compound & symmetry & functional & result \\
\hline
ScPt4In3 & I4/mmm & DFT (r2SCAN) & states at the Fermi level per eV per atom of its element (Sc 3d) 0.35; states at the Fermi level per eV per atom of its element (Pt 5d) 0.21; states at the Fermi level per eV per atom of its element (In 5s) 0.057; states at the Fermi level per eV per atom of its element (In 5p) 0.19 \\
Cr$_{3}$AuO$_{8}$ & C2/m & r2SCAN+U & electron mass (at 14° from [101]) 4.2 m_e; electron mass (along b) 8.2 m_e; electron mass (at 18° from [10−1]) 8.7 m_e \\
NpLaF$_{6}$ & Imm2 & DFT (r2SCAN) & distance to the next valence band of its spin 0.00 eV \\
ScMg2In & P4/mmm & DFT (r2SCAN) & elastic constant (C11) 76.6 GPa; elastic constant (C12) 65.4 GPa; elastic constant (C13) 31.7 GPa; elastic constant (C33) 96.0 GPa; elastic constant (C44) 49.5 GPa; elastic constant (C66) 56.7 GPa \\
Pd$_{3}$MnCa$_{2}$Sb$_{4}$ & P$\bar{4}$m2 & DFT (r2SCAN) & bulk modulus 79 GPa \\
Ir$_{2}$TiZrLa & I$\bar{4}$m2 & DFT (r2SCAN) & states at the Fermi level 0.80 per eV per atom \\
TiMgB$_{4}$ & Immm & DFT (r2SCAN) & volume 9 Å³ per atom \\
GaZn$_{2}$AgTe$_{4}$ & I$\bar{4}$2m & r2SCAN+rVV10 & elastic constant (C11) 69.8 GPa; elastic constant (C12) 41.5 GPa; elastic constant (C13) 42.3 GPa; elastic constant (C33) 67.4 GPa; elastic constant (C44) 28.8 GPa; elastic constant (C66) 28.9 GPa \\
CoIr2Ga4 & R-3m & DFT (r2SCAN) & states at Fermi level with spin-orbit coupling 0.42 per eV per atom \\
USr$_{2}$Rb$_{3}$Te$_{6}$ & C2/m & r2SCAN+rVV10 & field gradient Vzz (Sr) 1.24 ×10²¹ V/m²; field gradient's asymmetry (Sr) 0.24; quadrupole coupling size (Sr) 9.13 MHz; highest NQR line (Sr) 1.51 MHz \\
Sn$_{6}$NiSr$_{2}$ & P$\bar{3}$m1 & DFT (r2SCAN) & field gradient Vzz (Sr) 0.92 ×10²¹ V/m²; field gradient's asymmetry (Sr) 0.00; quadrupole coupling size (Sr) 6.81 MHz; highest NQR line (Sr) 1.13 MHz; field gradient Vzz (Ni) -0.91 ×10²¹ V/m²; field gradient's asymmetry (Ni) 0.00 \\
RbAcSiS4 & P21/m & r2SCAN+rVV10 & electrons per atom (filled shells, Rb 4p) 6.0; band centre from the valence band top (filled shells, Rb 4p) -9.84 eV; electrons per atom (filled shells, Ac 6d) 1.7; electrons per atom (filled shells, Ac 5f) 0.5; band centre from the valence band top (filled shells, Ac 5f) -2.93 eV; electrons per atom (filled shells, Si 3p) 2.2 \\
NiPbLi$_{4}$O$_{6}$ & C2 & r2SCAN+U & volume 10 Å³ per atom \\
SnAgBa & P6$_{3}$/mmc & DFT (r2SCAN) & absorption of a small sphere in water (400 to 700 nm) 31 μm²/μm³; absorption of a small sphere in water (700 to 1350 nm) 4.8 μm²/μm³ \\
AuMg$_{3}$Sr & P2$_{1}$/m & DFT (r2SCAN) & absorption of a small sphere in water (400 to 700 nm) 21 μm²/μm³; absorption of a small sphere in water (700 to 1350 nm) 3.9 μm²/μm³ \\
C$_{4}$H$_{8}$Cl$_{2}$N$_{8}$Zn & P$\bar{1}$ & r2SCAN+rVV10 & mean Bader charge (Zn) 1.28 e; mean Bader charge (C) 1.82 e; mean Bader charge (N) -1.38 e; mean Bader charge (H) 0.48 e; mean Bader charge (Cl) -0.70 e \\